Computed values

| Formula | System | Method | Remark | Surface energy γ relative to the bulk crystal and gas-phase H2 [J m-2] |
|---|---|---|---|---|
| R8 germanium(11-20) | 16.0 Å film with H-terminated surfaces | DFT-PBE | doubtful: it includes the strain energy of another functional's geometry | 0.531 |